DFT results

Calculations on a Ga vacancy near the interface of amorphous Al2O3 on β-Ga2O3(-201) (2.3 Å into the β-Ga2O3 from interface 1) with r2SCAN (remark: one site in one model; the same calculation in HSE06 missed its lab check) yield a defect transition energy (-1/-2) measured upward from the top of the β-Ga2O3 valence band of 1.11 eV and a defect transition energy (-2/-3) measured upward from the top of the β-Ga2O3 valence band of 1.37 eV.

Calculations on an O vacancy with 2 N in place of 2 O beside it near the interface of amorphous SiO2 on β-Ga2O3(-201) (1.0 Å into the β-Ga2O3 from interface 1) with TASK (remark: one site in one model; a metastable level in HSE06; the defect moves or rebonds away from this site; includes a wider rearrangement of the stack; the same calculation in HSE06 missed its lab check) yield a defect transition energy (+2/+1) measured upward from the top of the β-Ga2O3 valence band of 1.00 eV.